Simulation summary

At the r²SCAN level, Na$_3$NbO$_4$ in P2/c shows a closest Nb–O contact distance of 1.89 Å and a closest Na–O contact distance of 2.26 Å. At the r²SCAN level, Gd$_3$NbO$_7$ in Pc shows a closest Nb–O contact distance of 1.89 Å and a closest Gd–O contact distance of 2.17 Å. At the r²SCAN level, Sr$_2$Pt$_3$CuSb$_4$ in P$\bar{4}$m2 shows a closest Pt–Sb contact distance of 2.65 Å, a closest Cu–Sb contact distance of 2.70 Å and a closest Sr–Pt contact distance of 3.47 Å. According to r²SCAN, Ca$_8$Rh$_2$In in C2 has a closest Ca–Rh contact distance of 2.88 Å and a closest Ca–In contact distance of 3.15 Å.